Q: What does BEEF-vdW give for PtLi8 (I4/mmm, no. 139)?
A: The mean density of states in a window of roughly ±0.2 eV centred on EF is 0.397 states/eV per atom.

Q: What does DFT-PBEsol give for Cu3Al5 (C2/m, no. 12) (at p = 16 GPa)?
A: The mean density of states in a window of roughly ±0.2 eV centred on EF is 0.313 states/eV per atom.

Q: What does DFT (LDA) give for AgCu2 (Cmcm, no. 63)?
A: The mean density of states in a window of roughly ±0.2 eV centred on EF is 0.306 states/eV per atom.

Task: estimate the DFT-HSE06 result for W6PtAl (Pm-3, no. 200) (remark: doubtful).
Answer: mean density of states in a window of roughly ±0.2 eV centred on EF 0.239 states/eV per atom

Q: What does DFT (LDA) give for PtTaS2Se2 (C2/m, no. 12) (lattice parameters set to HfTaS2Se2 values)?
A: The mean density of states in a window of roughly ±0.2 eV centred on EF is 0.564 states/eV per atom.

Task: estimate the DFT-PBEsol result for Ba2NiPtRu2Ge4 (P-4m2) (+2.25% biaxial strain in the (001) plane, other dimensions held).
Answer: mean density of states in a window of roughly ±0.2 eV centred on EF 0.454 states/eV per atom and average in-plane stress (tensile positive) 4.214 GPa

Q: What does MS-PBEl give for Sr2RhAl (R3m, no. 160)?
A: The mean density of states in a window of roughly ±0.2 eV centred on EF is 0.716 states/eV per atom and the average band velocity magnitude at EF is 4.481 10⁵ m/s.

Q: What does DFT-r2SCAN give for SmIn2O4Cl (P4/mmm)?
A: The mean density of states in a window of roughly ±0.2 eV centred on EF is 0.559 states/eV per atom, the spin polarization P close to the Fermi level is 91.00 % and the maximum spin magnetic moment on a single atom is 4.920 μ_B.

Task: estimate the optPBE-vdW result for LaFe2Ga (P63/mmc, no. 194) (lattice parameters set to LaFe2Si values).
Answer: mean density of states in a window of roughly ±0.2 eV centred on EF 0.791 states/eV per atom, spin polarization P close to the Fermi level -2.99 % and maximum spin magnetic moment on a single atom 1.368 μ_B

Q: What does DFT (LDA) give for MgYRh2Sn2 (P-3m1, no. 164) (lattice parameters set to MgYRh2Ge2 values)?
A: The mean density of states in a window of roughly ±0.2 eV centred on EF is 0.408 states/eV per atom.

Q: What does rMS-RPBEl give for Mg5In (Amm2)?
A: The mean density of states in a window of roughly ±0.2 eV centred on EF is 0.417 states/eV per atom.

Q: What does DFT-r2SCAN give for WTaPd4 (P4/mmm)?
A: The mean density of states in a window of roughly ±0.2 eV centred on EF is 0.707 states/eV per atom.

Q: What does DFT-PBEsol give for Ca4Ir2Pt2AlGa (C2, no. 5)?
A: The mean density of states in a window of roughly ±0.2 eV centred on EF is 0.448 states/eV per atom.

Q: What does DFT (LDA) give for UNTe (P4/nmm) (remark: doubtful: it relaxed to a cell whose proportions differ from the given one's by over 8%)?
A: The mean density of states in a window of roughly ±0.2 eV centred on EF is 1.575 states/eV per atom, the spin polarization P close to the Fermi level is 84.66 % and the maximum spin magnetic moment on a single atom is 0.828 μ_B.

Q: What does DFT-r2SCAN give for LuNiPb (P63mc) (at 2 GPa)?
A: The mean density of states in a window of roughly ±0.2 eV centred on EF is 0.671 states/eV per atom.

Q: What does r²SCAN-L give for Ti3Nb2Mo2 (C2/m)?
A: The mean density of states in a window of roughly ±0.2 eV centred on EF is 1.228 states/eV per atom.